Computed values

We ran DD-RSH-CAM on Sr_Ta in B-tantalum pentoxide and found that its distance from the Sr atom to its nearest neighbour, O (charge +3) is 2.29 Å, its displacement of the Sr atom from the lattice site (charge +3) is 0.40 Å, its distance from the Sr atom to its nearest neighbour, O (charge +1) is 2.26 Å, its displacement of the Sr atom from the lattice site (charge +1) is 0.38 Å, its distance from the Sr atom to its nearest neighbour, O (charge -1) is 2.29 Å and its displacement of the Sr atom from the lattice site (charge -1) is 0.44 Å. We ran r2SCAN on Sr_Sn in tetragonal rutile tin dioxide and found that its distance from the Sr atom to its nearest neighbour, O (charge 0) is 2.22 Å, its displacement of the Sr atom from the lattice site (charge 0) is 0.53 Å, its distance from the Sr atom to its nearest neighbour, O (charge -1) is 2.26 Å, its displacement of the Sr atom from the lattice site (charge -1) is 0.09 Å, its distance from the Sr atom to its nearest neighbour, O (charge -2) is 2.26 Å and its displacement of the Sr atom from the lattice site (charge -2) is 0.01 Å. We ran HSE06 on Sr_Ba in rhombohedral barium titanate (R3m) (remark: this charge state isn't settled) and found that its distance from the Sr atom to its nearest neighbour, O (charge +2) is 2.51 Å, its displacement of the Sr atom from the lattice site (charge +2) is 0.16 Å, its distance from the Sr atom to its nearest neighbour, O (charge 0) is 2.67 Å and its displacement of the Sr atom from the lattice site (charge 0) is 0.07 Å. We ran HSE06 on Sr on Cu's site in Cu2O (Pn-3m) and found that its distance from the Sr atom to its nearest neighbour, O (charge +1) is 2.31 Å, its displacement of the Sr atom from the lattice site (charge +1) is 0.84 Å, its distance from the Sr atom to its nearest neighbour, O (charge 0) is 2.32 Å and its displacement of the Sr atom from the lattice site (charge 0) is 0.78 Å.